wet-etch step in which aqueous OH⁻ cleaves Ge(OH)3-Cl at the Ge-Cl bond, with 3 extra explicit water molecules and 1 M etchant, via an associative route by DLPNO-CCSD(T)/CBS//B3LYP-D4 plus ωB97M-V/SMD solvation (remark: this method missed its lab check) → overall free-energy barrier ΔG‡ (25 °C, largest climb from the reactants or any earlier minimum) 51.6 kJ mol⁻¹, decadic logarithm of the Eyring–Polanyi rate per bond in s⁻¹ at 25 °C with etchant at 1 mol dm⁻³ 3.8
H2PO4⁻-induced splitting of the Si–N bond of the water-solvated silicon nitride cluster Si(NHSiH3)2F-NHSiH3, with 3 extra explicit water molecules and 1 M etchant, via an associative route by ωB97M-V/SMD//B3LYP-D4 (remark: this method missed its lab check; ωB97M-V's Si-N barriers are far below those from measured etch rates) → overall free-energy barrier ΔG‡ (25 °C, largest climb from the reactants or any earlier minimum) 36.6 kJ mol⁻¹, decadic logarithm of the Eyring–Polanyi rate per bond in s⁻¹ at 25 °C with etchant at 1 mol dm⁻³ 6.4, base-10 logarithm of the second-order rate constant per bond in L/(mol·s) from the Eyring equation at 25 °C and infinite dilution 6.4
H3O⁺-assisted hydrolysis of TaO(OH)2–OTaO(OH)2 (a cluster mimicking Ta2O5) at the Ta–O bond in water, 1 further explicit water, etchant at 1 mol/L, hydrolysis by ωB97M-V/SMD//B3LYP-D4 (remark: this method missed its lab check; rough, as its top isn't a saddle; the metal has fewer neighbors than in many solids, so may react far more easily than its film; the metal may hold too few waters; with so few waters the separated reactants lie too high, so the etchant seems too reactive; ωB97M-V's barriers on metals are below measured ones; forms with a further bridge, which can be much lower, were left out) → overall free-energy barrier ΔG‡ (25 °C, largest climb from the reactants or any earlier minimum) 58.2 kJ mol⁻¹, decadic logarithm of the Eyring–Polanyi rate per bond in s⁻¹ at 25 °C with etchant at 1 mol dm⁻³ 2.6
cleavage of the Ge-H bond in GeH2(GeH3)-H (Ge cluster model) by aqueous OH⁻, adduct-free direct alternative to the lowest reaction path identified, at 1 M etchant with 3 more explicit waters by ωB97M-V/SMD//B3LYP-D4 (remark: this method missed its lab check; ωB97M-V's barriers for Ge and SiGe are far above those from measured etch rates) → overall free-energy barrier ΔG‡ (25 °C, largest climb from the reactants or any earlier minimum) 136.1 kJ mol⁻¹
splitting of Si(CH3)(OH)2–OSi(OH)3 (a cluster mimicking low-k organosilica) at the Si–O bond by HF under aqueous conditions, microsolvated by 3 extra waters, 1 mol/L etchant, associative route, not the most favorable path found by PBE0-D3(BJ)/SMD//B3LYP-D4 (remark: this method missed its lab check) → overall free-energy barrier ΔG‡ (25 °C, largest climb from the reactants or any earlier minimum) 73.8 kJ mol⁻¹
aqueous cleavage of the Si-Si bond of SiH2-SiH2 in the ring SiH2(SiH2)3 (a cluster model of amorphous silicon) by water, pure water, 3 explicit water molecules added, direct reaction, no adduct formed by ωB97M-V/C-PCM//B3LYP-D4 (remark: this method missed its lab check) → overall free-energy barrier ΔG‡ (25 °C, largest climb from the reactants or any earlier minimum) 99.8 kJ mol⁻¹, decadic logarithm of the Eyring–Polanyi rate per bond in s⁻¹ at 25 °C in neat water -4.7
aqueous cleavage of the In-O bond of In(OH)2(H2O)-OZn(OH)(H2O)2 (a cluster model of an oxide of In, Ga, Zn or Sn, such as IGZO or ITO) by HF, 3 additional explicit water molecules, 1 M etchant, pathway in which the metal first binds the incoming group by ωB97M-V/C-PCM//B3LYP-D4 (remark: this method missed its lab check; the metal has fewer neighbors than in many solids, so may react far more easily than its film; the metal may hold too few waters; ωB97M-V's barriers on metals are below measured ones; forms with a further bridge, which can be much lower, were left out) → overall free-energy barrier ΔG‡ (25 °C, largest climb from the reactants or any earlier minimum) 47.1 kJ mol⁻¹, decadic logarithm of the Eyring–Polanyi rate per bond in s⁻¹ at 25 °C with etchant at 1 mol dm⁻³ 4.5
aqueous cleavage of the Si-H bond of Si-H at a corner of a ten-atom cage cut from silicon and capped with H, as on a (111) face (a cluster model of silicon) by OH⁻, with 3 extra explicit water molecules and 1 M etchant, via an associative route by LC-ωPBE-D3(BJ)/SMD//B3LYP-D4 (remark: this method missed its lab check) → overall free-energy barrier ΔG‡ (25 °C, largest climb from the reactants or any earlier minimum) 107.8 kJ mol⁻¹, decadic logarithm of the Eyring–Polanyi rate per bond in s⁻¹ at 25 °C with etchant at 1 mol dm⁻³ -6.1
the aqueous cleavage of the Sc-O bond of Sc(OH)2(H2O)-OSc(OH)2(H2O) (a cluster model of Sc2O3) by H3PO4, 3 further explicit waters, etchant at 1 mol/L, a path on which the metal first binds the new group by LC-ωPBE-D3(BJ)/SMD//B3LYP-D4 (remark: this method missed its lab check; the metal has fewer neighbors than in many solids, so may react far more easily than its film; the metal may hold too few waters; ωB97M-V's barriers on metals are below measured ones; forms with a further bridge, which can be much lower, were left out) → overall free-energy barrier ΔG‡ (25 °C, largest climb from the reactants or any earlier minimum) 53.4 kJ mol⁻¹, decadic logarithm of the Eyring–Polanyi rate per bond in s⁻¹ at 25 °C with etchant at 1 mol dm⁻³ 3.4
aqueous Si-Br hydrolysis on post-halogen-etch Si (SiH(SiH3)2-Br cluster) with H3O⁺ as the acid, with 3 extra explicit water molecules and 1 M etchant, via an associative route by ωB97M-V/C-PCM//B3LYP-D4 (remark: this method missed its lab check; probably too high, as the hydronium must stay beside the bond) → overall free-energy barrier ΔG‡ (25 °C, largest climb from the reactants or any earlier minimum) 70.3 kJ mol⁻¹, decadic logarithm of the Eyring–Polanyi rate per bond in s⁻¹ at 25 °C with etchant at 1 mol dm⁻³ 0.5
H3O⁺-promoted hydrolysis of the Si–O bond in the Hf silicate model cluster Si(OH)3-OHf(OH)3 in water, with 3 extra explicit water molecules and 1 M etchant, via an associative route by r²SCAN-D4/SMD//B3LYP-D4 (remark: this method missed its lab check; the metal has fewer neighbors than in many solids, so may react far more easily than its film; the metal may hold too few waters; forms with a further bridge, which can be much lower, were left out) → overall free-energy barrier ΔG‡ (25 °C, largest climb from the reactants or any earlier minimum) 72.5 kJ mol⁻¹, decadic logarithm of the Eyring–Polanyi rate per bond in s⁻¹ at 25 °C with etchant at 1 mol dm⁻³ 0.1
HF-promoted hydrolytic cleavage of the B–F bond in the [B(OH)2F-F]⁻ anion in water, explicit solvation by 3 extra waters, 1 molar etchant, dissociative channel by ωB97M-V/SMD//B3LYP-D4 (remark: this method missed its lab check) → overall free-energy barrier ΔG‡ (25 °C, largest climb from the reactants or any earlier minimum) 61.0 kJ mol⁻¹, decadic logarithm of the Eyring–Polanyi rate per bond in s⁻¹ at 25 °C with etchant at 1 mol dm⁻³ 2.1, base-10 logarithm of the second-order rate constant per bond in L/(mol·s) from the Eyring equation at 25 °C and infinite dilution 2.1
aqueous cleavage of the Zn-O bond of Zn(OH)(H2O)2-OIn(OH)2(H2O) (a cluster model of an oxide of In, Ga, Zn or Sn, such as IGZO or ITO) by acid hydrolysis with H3O⁺, 3 more waters included explicitly, 1 mol dm⁻³ etchant, proceeds by hydrolysis by r²SCAN-D4/SMD//B3LYP-D4 (remark: this method missed its lab check; the metal has fewer neighbors than in many solids, so may react far more easily than its film; the metal may hold too few waters; ωB97M-V's barriers on metals are below measured ones; forms with a further bridge, which can be much lower, were left out) → overall free-energy barrier ΔG‡ (25 °C, largest climb from the reactants or any earlier minimum) 28.4 kJ mol⁻¹, decadic logarithm of the Eyring–Polanyi rate per bond in s⁻¹ at 25 °C with etchant at 1 mol dm⁻³ 7.8
aqueous-phase Mo–O bond scission via O-attack of NH2OH on the MoO3 model cluster MoO2(OH)-OMoO2OH, 3 additional explicit water molecules, 1 M etchant, pathway in which the metal first binds the incoming group by ωB97M-V/C-PCM//B3LYP-D4 (remark: this method missed its lab check; rough, as its top isn't a saddle; the metal has fewer neighbors than in many solids, so may react far more easily than its film; the metal may hold too few waters; ωB97M-V's barriers on metals are below measured ones; forms with a further bridge, which can be much lower, were left out) → overall free-energy barrier ΔG‡ (25 °C, largest climb from the reactants or any earlier minimum) 54.0 kJ mol⁻¹, decadic logarithm of the Eyring–Polanyi rate per bond in s⁻¹ at 25 °C with etchant at 1 mol dm⁻³ 3.3
ethylenediamine-assisted Si–O hydrolysis step in the aqueous etching of SiO2 (modeled by the Si(OSiH3)F2-OSiH3 cluster), with 3 extra explicit water molecules and 1 M etchant, via an associative route by ωB97M-V/SMD//B3LYP-D4 (remark: this method missed its lab check) → overall free-energy barrier ΔG‡ (25 °C, largest climb from the reactants or any earlier minimum) 51.3 kJ mol⁻¹, decadic logarithm of the Eyring–Polanyi rate per bond in s⁻¹ at 25 °C with etchant at 1 mol dm⁻³ 3.8
breaking of the Si-N bond by F⁻(aq) in silicon nitride modeled as the cluster Si(NH2)(OH)2-NH2, with 3 extra explicit water molecules and 1 M etchant, via an associative route by ωB97M-V/C-PCM//B3LYP-D4 (remark: this method missed its lab check; ωB97M-V's Si-N barriers are far below those from measured etch rates) → overall free-energy barrier ΔG‡ (25 °C, largest climb from the reactants or any earlier minimum) 57.9 kJ mol⁻¹, decadic logarithm of the Eyring–Polanyi rate per bond in s⁻¹ at 25 °C with etchant at 1 mol dm⁻³ 2.7
the aqueous cleavage of the Si-O bond of Si(CH3)3-OSiH3 (a cluster model of a low-k organosilicate) by water (helped by NH3), 3 further explicit waters, etchant at 1 mol/L, direct path with no adduct by LC-ωPBE-D3(BJ)/SMD//B3LYP-D4 (remark: this method missed its lab check) → overall free-energy barrier ΔG‡ (25 °C, largest climb from the reactants or any earlier minimum) 93.9 kJ mol⁻¹, decadic logarithm of the Eyring–Polanyi rate per bond in s⁻¹ at 25 °C with etchant at 1 mol dm⁻³ -3.7
HF2⁻-induced splitting of SiF3-OSi(OSiH3)3 (SiO2 model cluster) at its Si–O bond under aqueous conditions, microsolvated by 3 extra waters, 1 mol/L etchant, associative route, not the most favorable path found by ωB97M-V/SMD//B3LYP-D4 (remark: this method missed its lab check; rough, as a constrained structure stands in for a saddle) → overall free-energy barrier ΔG‡ (25 °C, largest climb from the reactants or any earlier minimum) 33.2 kJ mol⁻¹
the aqueous cleavage of the Si-N bond of Si(NHSiH3)2(NH2)-NH2 (a cluster model of silicon nitride) by HF2⁻, 3 further explicit waters, etchant at 1 mol/L, an alternative to the lowest path found, associative path by ωB97M-V/SMD//B3LYP-D4 (remark: this method missed its lab check; ωB97M-V's Si-N barriers are far below those from measured etch rates) → overall free-energy barrier ΔG‡ (25 °C, largest climb from the reactants or any earlier minimum) 35.4 kJ mol⁻¹
aqueous cleavage of the Si-O bond of SiH(OH)2-OSiH3 (a cluster model of hydrogen silsesquioxane) by acid hydrolysis with H3O⁺, with 3 extra explicit water molecules and 1 M etchant, via an associative route by DLPNO-CCSD(T)/CBS//B3LYP-D4 plus ωB97M-V/SMD solvation (remark: this method missed its lab check; probably too high, as the hydronium must stay beside the bond) → overall free-energy barrier ΔG‡ (25 °C, largest climb from the reactants or any earlier minimum) 89.4 kJ mol⁻¹, decadic logarithm of the Eyring–Polanyi rate per bond in s⁻¹ at 25 °C with etchant at 1 mol dm⁻³ -2.9
wet chemical oxidation of the Si-Ge bond in SiGe (cluster model Si(GeH3)(OH)2-GeH3) by aqueous H2SO5, 3 additional explicit water molecules, 1 M preassociated etchant, single-step oxidation by ωB97M-V/C-PCM//B3LYP-D4 (remark: this method missed its lab check; a structure keeps a stray imaginary mode; ωB97M-V's barriers for Ge and SiGe are far above those from measured etch rates) → overall free-energy barrier ΔG‡ (25 °C, largest climb from the reactants or any earlier minimum) 106.8 kJ mol⁻¹, log10(k_Eyring/s⁻¹) per bond at 25 °C with 1 mol/L pre-associated etchant -5.9
the aqueous cleavage of the Si-N bond of Si(NHSiH3)(OSiH3)(OH)-NHSiH3 (a cluster model of silicon oxynitride) by HF2⁻, 3 further explicit waters, etchant at 1 mol/L, associative path by ωB97M-V/SMD//B3LYP-D4 (remark: this method missed its lab check; ωB97M-V's Si-N barriers are far below those from measured etch rates) → overall free-energy barrier ΔG‡ (25 °C, largest climb from the reactants or any earlier minimum) 43.0 kJ mol⁻¹, decadic logarithm of the Eyring–Polanyi rate per bond in s⁻¹ at 25 °C with etchant at 1 mol dm⁻³ 5.3, base-10 logarithm of the second-order rate constant per bond in L/(mol·s) from the Eyring equation at 25 °C and infinite dilution 5.3
the aqueous cleavage of the Sn-O bond of Sn(OH)3-OIn(OH)2(H2O) (a cluster model of an oxide of In, Ga, Zn or Sn, such as IGZO or ITO) by oxalic acid, 3 further explicit waters, etchant at 1 mol/L, a path on which the metal first binds the new group by r²SCAN-D4/SMD//B3LYP-D4 (remark: this method missed its lab check; the metal has fewer neighbors than in many solids, so may react far more easily than its film; the metal may hold too few waters; ωB97M-V's barriers on metals are below measured ones; forms with a further bridge, which can be much lower, were left out) → overall free-energy barrier ΔG‡ (25 °C, largest climb from the reactants or any earlier minimum) 67.3 kJ mol⁻¹, decadic logarithm of the Eyring–Polanyi rate per bond in s⁻¹ at 25 °C with etchant at 1 mol dm⁻³ 1.0
the aqueous oxidation of the Si-H bond of SiH(SiH3)2-H (a cluster model of silicon) by ClO⁻, 3 further explicit waters, etchant at 1 mol/L, an alternative to the lowest path found, one-step oxidation by DLPNO-CCSD(T)/CBS//B3LYP-D4 plus ωB97M-V/SMD solvation (remark: this method missed its lab check) → overall free-energy barrier ΔG‡ (25 °C, largest climb from the reactants or any earlier minimum) 91.3 kJ mol⁻¹